First-principles data

rev-vdW-DF2//r2SCAN+rVV10 run on hydroxylated α-cristobalite SiO2(101) with 4.9 single silanols per nm², reaction O-Co(acac)2* + H2O → O-Co(OH)(acac)* + Hacac (co-reactant's ligand exchange; following O-H* + Co(acac)3 → O-Co(acac)2* + Hacac; the grafted Co is bonded to one O and one OH of the surface), surface supercell of 1.63 nm² (remark: not checked against measurements; a structure isn't fully relaxed) finished: adsorption energy before reaction (negative if bound) = -0.82 eV, reaction energy (from the separated reactants to the separated products, at the best site found) = 1.38 eV, reaction energy (from the separated reactants to the adsorbed products, before desorption) = 0.12 eV
RPBE//r2SCAN+rVV10 run on Si(111) with a full layer of Br, one on each top Si atom, etch step (*Si)3SiBr + Cl(g) → Si-Cl-Si, with the radical bridging the two atoms whose bond has parted (Cl• breaking the Si-Si back bond), cell area 1.15 nm² (remark: not checked against measurements; the gas has taken charge in one state, which semilocal DFT tends to put too low; without the halogen atom's spin-orbit coupling) finished: adsorption energy before reaction (negative if bound) = -0.35 eV
RPBE//r2SCAN+rVV10 run on Ge(111) surface with every top-layer Ge atom singly H-terminated, reaction Ge-H* + WF6 → Ge-WF5* + HF (ligand exchange on a hydrogen-ended surface), surface supercell of 1.25 nm² (remark: not checked against measurements) finished: adsorption energy before reaction (negative if bound) = 0.08 eV, reaction energy (from the separated reactants to the separated products) = 1.42 eV, reaction energy (from the separated reactants to the adsorbed products, before desorption) = 1.68 eV, desorption energy of the gaseous product = -0.27 eV
HSE06-D3(BJ)//r2SCAN+rVV10 run on β-Si3N4(0001) terminated with 6.0 NH2 and 6.0 NH groups per nm², reaction N-SiH2(SiH3)* + NH3 → N-SiH2(NH2)* + SiH4 (co-reactant's ligand exchange; following N-H* + Si3H8 → N-SiH2(SiH3)* + SiH4; the grafted Si is bonded to one NH of the surface), simulation cell of area 1.50 nm² (remark: not checked against measurements) finished: adsorption energy before reaction (negative if bound) = -0.34 eV, reaction energy (from the separated reactants to the separated products) = -0.42 eV, reaction energy (from the separated reactants to the adsorbed products, before desorption) = -0.67 eV, desorption energy of the gaseous product = 0.26 eV
rev-vdW-DF2//r2SCAN+rVV10 run on HfO2(001) (monoclinic phase, bare surface), etch step Cl2(g) → Cl (on 1 Hf and 1 O) + Cl (on 2 Hf), with the surface's Hf-O formed, and Hf-O parted (Cl2 breaking its Cl-Cl bond), cell area 1.06 nm² (remark: not checked against measurements; the surface is metastable, as it has a lower form) finished: adsorption energy before reaction (negative if bound) = -0.70 eV, reaction energy (from the separated reactants to the product) = -1.51 eV